With B2GP-PLYP-D3(BJ)//ωB97X-D3(BJ), we obtain for gaseous EtCOOH (name: propionic acid) a vertical ionization energy of 10.76 eV and an adiabatic ionization energy of 10.36 eV. Calculations on gaseous Ge(O)Me2 (name: dimethyloxogermanium) with ωB97M-V//ωB97X-D3(BJ) yield a O 2p share of the orbital emptied by vertical ionization of 83 %, a C 2p share of the orbital emptied by vertical ionization of 12 % and a root-mean-square radius of the orbital emptied by vertical ionization of 1.4 Å.